DFT results

Within PBEsol, Cd4HgS4Te in No. 44 (-1% equibiaxial strain in (001)) is found to have a lowest optical phonon at the zone centre (negative if imaginary) of 26.51 cm⁻¹. Experiment gives Sc2Se3 (Fddd) a band gap of 2.13 eV. Sc2Se3 in P-3m1 was studied in rev-vdW-DF2, where its calculated smallest direct gap equals 1.832 eV.